First-principles data

We ran PET-OMat-S (machine-learned potential) on Au replacing Sc (AuSc) in CrB-type scandium monosilicide (site fraction 1/14) and found that its substitution energy is 2.1 eV.